monoclinic hafnium oxide (P2_1/c), substitutional rhenium impurity at the hafnium site (ReHf), most stable configuration of each charge state | HSE06 hybrid DFT (remark: not checked against measurements) | transition level above valence band (0/-1) 4.65 eV | pressure coefficient of the transition level's height above the valence band (0/-1) 12 meV/GPa | pressure coefficient of the transition level's depth below the conduction band (0/-1) -12 meV/GPa